Calculated properties

Calculations on FeGePb (P4/mbm, No. 127) with rSCAN (remark: doubtful: it includes the strain energy of another functional's geometry) yield an energy per atom referenced to the Ima2 atomic arrangement of -13.31 meV/atom.